The Va_Al–H_i complex in aluminum nitride (AlN) (charge +1, spin 3/2, about Cs symmetry, nucleus: Al with 4 N at 1.87 to 1.89 Å, 1.89 Å from the atom with the most spin, mean of 2 alike) was studied in r2SCAN on HSE06 geometries (remark: a state with opposed spins is lower; the ground state is unsure), where its quadrupole coupling eQVzz/h of ²⁷Al equals 4.00 MHz and its net spin on the atom (in its Voronoi cell) equals -0.002 electrons.

The Y_Al defect in alpha-aluminum oxide (charge +1, spin 1/2, about C1 symmetry, nucleus: Al with 5 O at 1.79 to 2.00 Å, 2.34 Å from the atom with the most spin) was studied in r2SCAN on HSE06 geometries (remark: the sign means little, as η is near 1), where its quadrupole coupling eQVzz/h of ²⁷Al equals -6.65 MHz.